First-principles data

Compound  Space group  System  Theory  Result
RhInSn  Ima2, no. 46  -  r2SCAN  DOS near EF (about ±0.4 eV) 0.455 states/eV per atom; highest Gamma-point phonon wavenumber of the calculated cell 221.6 cm^-1
Hf2TiPt9  P-3m1, no. 164  (0001) plane strained biaxially by -2.25%  MS-B86bl  DOS near EF (about ±0.4 eV) 0.367 states/eV per atom; total energy per atom referenced to zero strain 27.28 meV/atom; direction-averaged in-plane stress σip (positive for tension) -13.30 GPa
Nb2VCuAu  I4mm, no. 107  -  optB88-vdW  DOS near EF (about ±0.4 eV) 0.712 states/eV per atom
HfGe3S2Se6  Pm, no. 6  -  optB88-vdW  DOS near EF (about ±0.4 eV) 0.353 states/eV per atom